First-principles data

Calculations on Ba2AlMoO6 [C2/m] with r²SCAN+U shifted to the HSE06 gap yield a computed absorption onset relative to the band gap of 0.22 eV, an absorption threshold for vertical transitions at α = 10 μm⁻¹ of 3.32 eV, a direct absorption coefficient at 589 nm of 0.098 per μm and a maximum theoretical PV efficiency for a 0.5-micrometer-thick absorber (direct absorption only) of 12.8 %.
With r2SCAN, we obtain for Pd8Al2Ge [Immm] an interband imaginary permittivity ε″ at 3 eV of 10 and an interband imaginary permittivity ε″ at 5 eV of 5.4.